DFT results

orthorhombic Os$_{3}$Si$_{3}$Ta$_{2}$Ti (Ima2, No. 46) | PBE | formation energy -0.61 eV per atom
trigonal Fe$_{5}$LaO$_{12}$ (P$\bar{3}$1m, No. 162) | r2SCAN | formation energy -1.72 eV per atom
orthorhombic PdRb$_{2}$Se$_{2}$ (Immm, No. 71) | r2SCAN+rVV10 | formation energy -1.05 eV per atom
SrNi2P4 (Fddd) | PBE | formation energy -0.67 eV per atom
Na2ThS3 (C2/m) | HSEsol | formation energy -1.83 eV per atom
monoclinic Ni$_{2}$P$_{2}$U$_{3}$ (C2/m, No. 12) | r2SCAN | formation energy -0.72 eV per atom
orthorhombic O$_{4}$RuV (Cmmm, No. 65) | PBE | formation energy -1.66 eV per atom
Ta4PtP (P4/mcc) | r2SCAN | formation energy -0.57 eV per atom
tetragonal Cu$_{4}$Ru$_{3}$Sc$_{4}$Zn$_{7}$ (P4/mmm, No. 123) | r2SCAN | formation energy -0.28 eV per atom
hexagonal AlNiZr (P$\bar{6}$2m, No. 189) | PBE | formation energy -0.66 eV per atom
orthorhombic B$_{2}$CoFeRe$_{2}$ (Pmc2$_{1}$, No. 26) | r2SCAN | formation energy -0.18 eV per atom
Ba2CaMoO6 (Fm-3m) | PBE | formation energy -2.69 eV per atom
trigonal As$_{2}$CrTi (P$\bar{3}$m1, No. 164) | PBEsol | formation energy -0.56 eV per atom
orthorhombic CCuNa$_{5}$O$_{5}$ (Pmm2, No. 25) | HSE06 | formation energy -1.44 eV per atom
monoclinic K$_{6}$LaSb$_{3}$ (C2/m, No. 12) | r2SCAN | formation energy -0.72 eV per atom
MgNi (Pm-3m), no spin | r2SCAN | formation energy -0.08 eV per atom
NaZnAs (P4/nmm) | HSEsol | formation energy -0.51 eV per atom
rhombohedral Ga$_{12}$Li$_{5}$Sr$_{2}$ (R$\bar{3}$m, No. 166) | r2SCAN | formation energy -0.34 eV per atom
orthorhombic Au$_{2}$HfNi$_{3}$ (Pmn2$_{1}$, No. 31) | r2SCAN | formation energy -0.36 eV per atom
AgCdCrF5 (Pmmm) | r2SCAN+U | formation energy -2.10 eV per atom
monoclinic Al$_{4}$Co$_{2}$Ga (C2/m, No. 12) | r2SCAN | formation energy -0.34 eV per atom
rhombohedral BBiO$_{3}$ (R3m, No. 160) | r2SCAN+rVV10 | formation energy -1.99 eV per atom
tetragonal Ag$_{2}$Be$_{3}$Te$_{4}$ (P$\bar{4}$m2, No. 115) | r2SCAN | formation energy -0.25 eV per atom
monoclinic Ca$_{5}$Mn$_{4}$O$_{10}$ (C2, No. 5) | r2SCAN+U | formation energy -2.66 eV per atom
KRuO3 (P63/mmc) | r2SCAN | formation energy -1.42 eV per atom
rhombohedral FeMnSe$_{2}$ (R3m, No. 160) | r2SCAN | formation energy -0.60 eV per atom
Tl2Ag2SnS4 (Ibam) | r2SCAN | formation energy -0.39 eV per atom
cubic PtSSb (P2$_{1}$3, No. 198) | r2SCAN | formation energy -0.46 eV per atom
trigonal CsO$_{6}$PTe (P312, No. 149) | r2SCAN+rVV10 | formation energy -1.72 eV per atom
MgCrP2O7 (C2) | r2SCAN+U | formation energy -2.60 eV per atom
tetragonal AsSb$_{2}$Sm$_{2}$Te (P4mm, No. 99) | r2SCAN | formation energy -1.09 eV per atom
rhombohedral La$_{2}$O$_{12}$Sr$_{3}$W$_{2}$ (R$\bar{3}$, No. 148) | r2SCAN+rVV10 | formation energy -3.14 eV per atom